Computed values

crystal	symmetry	case	theory	cleaving energy [J/m2]
C	R-3m	two-dimensional crystal, 3L	rVV10	0.4
Sb2SeTe2	R3m	two-dimensional crystal, 2L	PBE+D3(BJ)	0.5
ordered In0.5Ga0.5Se	P3m1	two-dimensional crystal, 2L	PET-OMat-S+D3(BJ) (machine-learned potential)	0.3
ordered In0.75Ga0.25Se0.75S0.25	Pm	two-dimensional crystal, 1 layer thick	PBE+D3(BJ)	0.3